DFT results

| Crystal | Case | Method | Remark | IIR per cell (in-plane, x + y) [km/mol] |
|---|---|---|---|---|
| α-cristobalite SiO2(101) with a single-silanol density of 4.9 nm⁻² | band of the symmetric N-C stretch of CH3 bonded to N (2 modes per cell) at the reacting site before the step O-Hf(C5H5)(NMe2)2* → O-HfH(C5H5)(NMe2)* + MeN=CH2 (earlier: HfCp(NMe2)3 binds at O-H and loses NMe2 as HNMe2), supercell cross-section 1.6 nm² | PBEsol | not checked against measurements; rough, from few k-points | 100 |